[GGA-PBEsol] Fe4Pt2Pd3 in C2/m: lowest optical phonon at the zone centre (negative if imaginary) = 81.29 cm⁻¹